First-principles data

r2SCAN+rVV10 gives AuCu4O4P (P-1, #2) a cell volume per atom of 12.1 Å³/atom.